At the DFT (r2SCAN) level, Ir at the Σ9 (221)[1-10] symmetric tilt grain boundary in bcc Mo (substituting on the most compressed Mo site, one solute atom per 0.89 nm²) (remark: this method missed its lab check) shows a segregation energy relative to a substitutional site in bulk Mo (negative = favorable segregation) of -1.71 eV.